Simulation summary

Li₃TaO₄ (space group #186) | DD-r²SCANH with spin-orbit coupling | DD-r²SCANH Eg(min. direct) − Eg(fundamental): 0.08 eV
antiperovskite Sc₃PbB | PBE | mass density: 5.71 g/cm^3 | energy above the lowest-energy combination of other phases: -21 meV/atom | cohesive energy (E_coh): 4.84 eV atom⁻¹ | density of states at the Fermi level: 0.28 per eV per atom
CsKGeF6 (space group P63mc) | r²SCAN | net magnetization: 0.00 μ_B/atom
ErAlN2 (space group R-3m) | r²SCAN | mass density: 8.30 g/cm^3 | energy above the lowest-energy combination of other phases: 317 meV/atom
CaPd₆B₃ (space group #187) | r²SCAN | average volume per atom: 15.4 Å3/atom
Tl₂ReBr₆ (space group #225) | r²SCAN | net magnetization: 0.00 μ_B/atom
Li₂CoBr₂Cl₂ (space group #65) | HSE06 | computed energy gap: 3.66 eV
La₂MgVO₆ (space group #14) | r²SCAN+U | average volume per atom: 12.1 Å3/atom